Simulation summary

Crystal  System  Functional  Remark  E_diss at 0 K [eV]
H loss from SiH2(NCO)⁺ to give SiH(NCO)⁺ in the gas phase  -  ωB97M-V//ωB97X-D3(BJ)  not checked against measurements  3.75
gas-phase dissociation i-C3F7⁻ → C3F6⁻ + F  parent molecule: heptafluoroisopropyl radical  ωB97M-V//ωB97X-D3(BJ)  not checked against measurements  5.13
gas-phase dissociation GeF4(PMe3)⁺ (in loosely held pieces) → GeF3(PMe3) + F⁺  -  ωB97M-V//ωB97X-D3(BJ)  not checked against measurements  14.12
gas-phase dissociation MoOCl(OiPr)⁺ → MoO(OiPr) + Cl⁺  -  ωB97M-V//ωB97X-D3(BJ)  not checked against measurements  9.27
gas-phase dissociation CoMe⁺ → Co + CH3⁺  -  ωB97M-V//ωB97X-D3(BJ)  not checked against measurements; the double hybrid and the other functionals disagree  4.72
the gas-phase dissociation Ru(CNMe)⁺ → Ru + CNMe⁺  CNMe: methyl isocyanide  ωB97M-V//ωB97X-D3(BJ)  not checked against measurements; an atom's spin-orbit lowering may be too small  7.08
gas-phase dissociation AsH2(NEt2)⁺ → AsH(NEt2)⁺ + H  -  ωB97M-V//ωB97X-D3(BJ)  not checked against measurements; the ion is at best metastable  1.84
unimolecular decomposition PtF6⁻ → F⁻ + PtF5 in vacuum  -  ωB97M-V//ωB97X-D3(BJ)  not checked against measurements; far from the other functionals  5.65
the gas-phase dissociation RhCp(cod)⁻ → Rh(cod)⁻ + Cp  cod: 1,5-cyclooctadiene  ωB97M-V//ωB97X-D3(BJ)  not checked against measurements; a ground state's spin is unsure; the ion is at best metastable  3.65
the gas-phase dissociation MoCl2(OMe)⁺ → MoCl(OMe) + Cl⁺  -  ωB97M-V//ωB97X-D3(BJ)  not checked against measurements  9.14
gas-phase dissociation (CF3)2C=CH2⁺ → CF3CCH2⁺ + CF3  parent molecule: hexafluoroisobutene  ωB97M-V//ωB97X-D3(BJ)  not checked against measurements  2.40
gas-phase dissociation Mo(MeCp)(CO)(NO)⁺ → Mo(CO)(NO) + MeCp⁺  -  ωB97M-V//ωB97X-D3(BJ)  not checked against measurements; the double hybrid and the other functionals disagree; a ground state's spin is unsure  5.64
gas-phase dissociation AlMe2(nBu)⁺ → AlMe(nBu)⁺ + CH3  -  ωB97M-V//ωB97X-D3(BJ)  not checked against measurements  1.01
reaction TaO(OH)2⁺(g) → TaO(OH)⁺(g) + OH(g)  -  ωB97M-V//ωB97X-D3(BJ)  not checked against measurements  5.37
gas-phase dissociation SnMeCl⁻ → SnCl + CH3⁻  -  ωB97M-V//ωB97X-D3(BJ)  not checked against measurements  3.49
gas-phase dissociation CH2FCH=CH2⁺ → allyl⁺ + F  parent molecule: 3-fluoropropene, allyl: allyl radical  ωB97M-V//ωB97X-D3(BJ)  not checked against measurements  2.39
the gas-phase dissociation CF3SH⁻ (in loosely held pieces) → CF3S⁻ + H  parent molecule: trifluoromethanethiol  ωB97M-V//ωB97X-D3(BJ)  not checked against measurements  1.28
the gas-phase dissociation GeFCl2⁻ → GeFCl⁻ + Cl  -  ωB97M-V//ωB97X-D3(BJ)  not checked against measurements  4.52
H loss from GeH3(NiPr2)⁺ to give GeH2(NiPr2)⁺ in the gas phase  -  ωB97M-V//ωB97X-D3(BJ)  not checked against measurements  2.15
unimolecular decomposition TiCl4(CO)⁻ → Cl⁻ + TiCl3(CO) in vacuum  -  ωB97M-V//ωB97X-D3(BJ)  not checked against measurements  2.75
Cl loss from RuCl3Br⁺ to give RuCl2Br⁺ in the gas phase  -  ωB97M-V//ωB97X-D3(BJ)  not checked against measurements; a ground state's spin is unsure  2.31
gas-phase dissociation GaCl3(thf)⁺ → GaCl2(thf) + Cl⁺  thf: tetrahydrofuran  ωB97M-V//ωB97X-D3(BJ)  not checked against measurements  7.47
gas-phase dissociation VCl3(NMe2)⁺ → VCl2(NMe2) + Cl⁺  -  ωB97M-V//ωB97X-D3(BJ)  not checked against measurements; the double hybrid and the other functionals disagree  7.68
gas-phase dissociation Se(OH)(OEt)⁺ → Se(OEt) + OH⁺  -  ωB97M-V//ωB97X-D3(BJ)  not checked against measurements  7.49
reaction SOI2⁺(g, rearranged) → SI2(g) + O⁺(g)  -  ωB97M-V//ωB97X-D3(BJ)  not checked against measurements  8.22
the gas-phase dissociation ZrCl(NMe2)2⁻ → ZrCl(NMe2)⁻ + NMe2  -  ωB97M-V//ωB97X-D3(BJ)  not checked against measurements  3.51
gas-phase dissociation GeCl3(NEtMe)⁺ → GeCl2(NEtMe)⁺ + Cl  -  ωB97M-V//ωB97X-D3(BJ)  not checked against measurements; the ion is at best metastable  2.74
gas-phase dissociation SnH3(NMe2)⁺ → SnH3 + NMe2⁺  -  ωB97M-V//ωB97X-D3(BJ)  not checked against measurements; a ground state's spin is unsure; the ion is taken intact, though it has a lower isomer  3.88
the gas-phase dissociation MoO2(acac)⁻ → MoO2 + acac⁻  acac: acetylacetonato  ωB97M-V//ωB97X-D3(BJ)  not checked against measurements; a ground state's spin is unsure  3.81
gas-phase dissociation IrCp(CO)(NMe3)⁺ → IrCp(CO) + NMe3⁺  -  ωB97M-V//ωB97X-D3(BJ)  not checked against measurements; a ground state's spin is unsure  3.59
dissociation of gaseous IrI2⁺ into IrI and I⁺  -  ωB97M-V//ωB97X-D3(BJ)  not checked against measurements; includes a large, rough spin-orbit shift; a ground state's spin is unsure  3.77
gas-phase dissociation Zn(CH2tBu)Cl⁺ → Zn(CH2tBu)⁺ + Cl  -  ωB97M-V//ωB97X-D3(BJ)  not checked against measurements  2.17